## Ta₃Nb₂In (C2/m)
r2SCAN results
electrons per atom (filled shells, Ta 5d): 3.9
band centre from the Fermi level (filled shells, Ta 5d): -1.78 eV
electrons per atom (filled shells, Nb 4d): 4.3
band centre from the Fermi level (filled shells, Nb 4d): -1.73 eV
electrons per atom (filled shells, In 5s): 1.0
band centre from the Fermi level (filled shells, In 5s): -6.49 eV

## La₄SnSb₂Te (I-4m2)
r2SCAN+rVV10 results
electrons per atom (filled shells, Sn 5p): 3.0
band centre from the Fermi level (filled shells, Sn 5p): -0.94 eV
electrons per atom (filled shells, Sb 5s): 1.5
band centre from the Fermi level (filled shells, Sb 5s): -8.72 eV
electrons per atom (filled shells, Sb 5p): 3.7
band centre from the Fermi level (filled shells, Sb 5p): -1.90 eV

## Ba₂MgAl₃Ge₄ (P-4m2)
r2SCAN results
electrons per atom (filled shells, Ba 5p): 5.9
band centre from the Fermi level (filled shells, Ba 5p): -14.19 eV
electrons per atom (filled shells, Al 3p): 2.1
band centre from the Fermi level (filled shells, Al 3p): -4.45 eV
electrons per atom (filled shells, Ge 4s): 1.5
band centre from the Fermi level (filled shells, Ge 4s): -8.72 eV

## ScZr3In4 (P4/mmm)
r2SCAN results
electrons per atom (filled shells, Sc 3d): 1.9
band centre from the Fermi level (filled shells, Sc 3d): -1.38 eV
electrons per atom (filled shells, Zr 4d): 3.1
band centre from the Fermi level (filled shells, Zr 4d): -1.58 eV
electrons per atom (filled shells, In 5s): 1.1
band centre from the Fermi level (filled shells, In 5s): -6.10 eV

## HfZrNi2Sn2 (Pm)
r2SCAN results
electrons per atom (filled shells, Sn 5s): 1.3
band centre from the valence band top (filled shells, Sn 5s): -7.73 eV
electrons per atom (filled shells, Sn 5p): 3.1
band centre from the valence band top (filled shells, Sn 5p): -2.56 eV

## La₂TeI₂ (R-3m)
r2SCAN+rVV10 results
electrons per atom (filled shells, La 5d): 2.2
electrons per atom (filled shells, La 4f): 0.2
band centre from the Fermi level (filled shells, La 4f): -2.26 eV
electrons per atom (filled shells, Te 5s): 1.5
band centre from the Fermi level (filled shells, Te 5s): -12.37 eV
electrons per atom (filled shells, Te 5p): 4.2

## Ta3NbSe2 (P4mm)
r2SCAN+rVV10 results
electrons per atom (filled shells, Ta 5d): 4.0
band centre from the Fermi level (filled shells, Ta 5d): -2.54 eV
electrons per atom (filled shells, Nb 4d): 4.3
band centre from the Fermi level (filled shells, Nb 4d): -2.95 eV
electrons per atom (filled shells, Se 4p): 4.3
band centre from the Fermi level (filled shells, Se 4p): -5.01 eV

## Ba₃LaAg₄ (P4/mmm)
r2SCAN results
electrons per atom (filled shells, Ba 5p): 6.0
band centre from the Fermi level (filled shells, Ba 5p): -14.40 eV
electrons per atom (filled shells, La 5d): 2.4
band centre from the Fermi level (filled shells, La 5d): -1.73 eV
electrons per atom (filled shells, La 4f): 0.1
band centre from the Fermi level (filled shells, La 4f): -1.75 eV

## Ti₃In (I4/mmm)
r2SCAN results
electrons per atom (filled shells, Ti 3d): 2.9
band centre from the Fermi level (filled shells, Ti 3d): -1.17 eV
electrons per atom (filled shells, In 5s): 1.2
band centre from the Fermi level (filled shells, In 5s): -6.34 eV
electrons per atom (filled shells, In 5p): 2.8
band centre from the Fermi level (filled shells, In 5p): -2.49 eV

## NaAgZn₂Br₆ (C2/c)
r2SCAN+rVV10 results
electrons per atom (filled shells, Ag 4d): 9.9
band centre from the valence band top (filled shells, Ag 4d): -1.96 eV
electrons per atom (filled shells, Zn 3d): 10
band centre from the valence band top (filled shells, Zn 3d): -6.38 eV
electrons per atom (filled shells, Br 4p): 5.6
band centre from the valence band top (filled shells, Br 4p): -2.37 eV

## Bi₂O(SO₄)₂ (P-1)
r2SCAN results
electrons per atom (filled shells, O 2p): 4.9
band centre from the valence band top (filled shells, O 2p): -2.87 eV

## Cs₂CoAuI₆ (Fmmm)
r2SCAN+U+rVV10 results
electrons per atom (filled shells, Cs 5p): 6.0
band centre from the valence band top (filled shells, Cs 5p): -7.95 eV
electrons per atom (filled shells, Co 3d): 7.4
band centre from the valence band top (filled shells, Co 3d): -3.98 eV
electrons per atom (filled shells, Au 5d): 9.5
band centre from the valence band top (filled shells, Au 5d): -3.75 eV

## Nb6MnRh (Pm-3)
r2SCAN results
electrons per atom (filled shells, Nb 4d): 4.2
band centre from the Fermi level (filled shells, Nb 4d): -2.11 eV
electrons per atom (filled shells, Mn 3d): 5.5
band centre from the Fermi level (filled shells, Mn 3d): -2.54 eV
electrons per atom (filled shells, Rh 4d): 8.1
band centre from the Fermi level (filled shells, Rh 4d): -3.26 eV

## CsMg₃ZnAs₃ (Pmm2)
r2SCAN+rVV10 results
electrons per atom (filled shells, Cs 5p): 6.0
band centre from the valence band top (filled shells, Cs 5p): -8.52 eV
electrons per atom (filled shells, Zn 3d): 10
band centre from the valence band top (filled shells, Zn 3d): -6.88 eV
electrons per atom (filled shells, As 4s): 1.8
band centre from the valence band top (filled shells, As 4s): -10.08 eV

## Na2CeO3 (C2/m)
r2SCAN results
electrons per atom (filled shells, Ce 5d): 1.5
band centre from the valence band top (filled shells, Ce 5d): -1.92 eV
electrons per atom (filled shells, Ce 4f): 0.9
band centre from the valence band top (filled shells, Ce 4f): -0.67 eV
electrons per atom (filled shells, O 2p): 4.9
band centre from the valence band top (filled shells, O 2p): -1.12 eV

## Y₃Mg₄Rh₄ (Immm)
r2SCAN results
electrons per atom (filled shells, Y 4d): 2.1
band centre from the Fermi level (filled shells, Y 4d): -2.27 eV
electrons per atom (filled shells, Rh 4d): 8.8
band centre from the Fermi level (filled shells, Rh 4d): -2.15 eV